Simulation summary

With transition-state theory on ωB97M-V//r2SCAN+rVV10, we obtain for the reaction [C2H3O2]* + Ru(dmpd)2 → dmpd* + [C2H3O2]Ru(dmpd) (Ru(dmpd)2 = bis(2,4-dimethylpentadienyl)ruthenium) at a full inhibitor layer of acetic acid (bound by AcOH + OH* → C2H3O2* + H2O; 0.7 per nm²) on model SiOCH: methylated a-SiO₂, 2.8 Si-CH₃ nm⁻², 1.4 OH nm⁻² (surface cell area 1.45 nm², p = 10 Pa) (remark: not checked against measurements; a higher saddle may lie on the way; a spectator ligand has slipped on or left its metal; from a constrained structure, not a true saddle; one patch of a glass that a learned potential made; the by-product is still bonded; the slab may have a lower form; with estimated vibrations) a log10 of the net rate per site in s⁻¹, ignoring competing reactions (150 °C) of -39.2, a log10 of the net rate per site in s⁻¹, ignoring competing reactions (250 °C) of -31.8 and a log10 of the net rate per site in s⁻¹, ignoring competing reactions (350 °C) of -26.8.